Computed values

(001)-oriented BaMgIn surface (No. 129)
functional: r²SCAN
surface energy per unit area: 0.28 J/m²

(0001)-oriented Cs$_{3}$Sc$_{8}$Th$_{3}$Se$_{16}$ surface (No. 156)
functional: PBEsol
surface energy per unit area: 0.28 J/m²

(0001)-oriented SnV$_{2}$I$_{6}$ surface (No. 164)
functional: r2SCAN+rVV10
surface energy per unit area: 0.11 J/m²

(100)-oriented ordered Sc$_{2}$Se$_{0.5}$S$_{2.5}$ surface (No. 12)
functional: r²SCAN
surface energy per unit area: 0.53 J/m²

(40-1)-oriented Zn$_{12}$As$_{7}$Te$_{2}$ surface (No. 12)
functional: r²SCAN
surface energy per unit area: 0.42 J/m²

(001)-oriented KAu$_{3}$Ga$_{4}$ surface (No. 123)
functional: r²SCAN
surface energy per unit area: 0.48 J/m²

(103)-oriented Sc$_{2}$Se$_{3}$ surface (No. 70)
functional: r²SCAN
surface energy per unit area: 0.48 J/m²

(011)-oriented Ac$_{2}$Pd$_{6}$Si surface (No. 59)
functional: LDA
surface energy per unit area: 1.16 J/m²